First-principles data

Compound & Space group & Case & Method & Remark & Result \\
\hline
Ba3LaSn2O9 & P-3m1 & neutral Ba vacancy (site 1 of 2), 30-atom cell & r2SCAN+rVV10 & - & density of states within about 0.4 eV of the Fermi energy 0.773 states/eV per atom \\
Ca$_2$Ni$_3$CuSi$_2$ & P3m1 & neutral Si-on-Cu antisite defect, supercell size: 32 atoms & HSE & - & density of states within about 0.4 eV of the Fermi energy 0.344 states/eV per atom \\
CrTiTaC$_3$ & Cm & substitutional Mn impurity at the Cr site (site 2 of 2), substitution level 1/4 & TASK & doubtful: the cells may differ in a second way, such as a distortion that only some of them made, so their differences needn't come from the stated change & density of states within about 0.4 eV of the Fermi energy 0.233 states/eV per atom; spin polarisation near the Fermi level -6.95 %; total spin moment m$_s$ of the cell 0.932 Bohr magnetons; maximum local spin moment 2.803 Bohr magnetons \\
NbW$_4$Mo & Amm2 & - & SOGGA11 & - & density of states within about 0.4 eV of the Fermi energy 0.451 states/eV per atom \\
Ta$_2$W$_3$S$_5$Se$_5$ & Cm & - & rVV10 & - & density of states within about 0.4 eV of the Fermi energy 0.280 states/eV per atom \\
Sc4P3Te & P63/mmc & Ta substituting for Sc (3-fold site), 12.5% Ta & TASK & - & density of states within about 0.4 eV of the Fermi energy 0.305 states/eV per atom \\
CuNi$_5$Se$_8$ & F$\bar{4}$3m & - & BEEF-vdW & - & density of states within about 0.4 eV of the Fermi energy 0.679 states/eV per atom \\
Ni$_6$GaAl$_5$ & Cmmm & neutral missing Al atom (site 3 of 3), supercell size: 36 atoms & optPBE-vdW & - & density of states within about 0.4 eV of the Fermi energy 0.491 states/eV per atom \\
NbTi$_5$C$_6$ & P$\bar{3}$m1 & - & GGA-PBEsol & - & density of states within about 0.4 eV of the Fermi energy 0.220 states/eV per atom \\
PtAl$_4$Si & R$\bar{3}$m & - & optB88-vdW & - & density of states within about 0.4 eV of the Fermi energy 0.329 states/eV per atom \\
L12 Fe3Ga & Pm-3m & Ru substituting for Fe, 1 in 24 & HSE12 & - & density of states within about 0.4 eV of the Fermi energy 0.330 states/eV per atom; spin polarisation near the Fermi level -30.45 %; total spin moment m$_s$ of the cell 63.65 Bohr magnetons; maximum local spin moment 3.019 Bohr magnetons \\
Y$_2$TiPd$_9$ & P4/mmm & - & MS-PBEl & - & density of states within about 0.4 eV of the Fermi energy 0.545 states/eV per atom \\